Computed values

r2SCAN+U run on potassium manganese fluoride K₄MnF₆ (space group R-3c) finished: theoretical VBM–CBM gap = 3.9 eV
HSE06 run on ordered Mg₀.₂Zn₀.₈Te (space group P3m1) finished: theoretical VBM–CBM gap = 2.3 eV
HSE06 run on LiGeTe2 (space group P-1) finished: theoretical VBM–CBM gap = 1.1 eV
r²SCAN run on CsZnTl4 (space group Immm) finished: theoretical VBM–CBM gap = 0.0 eV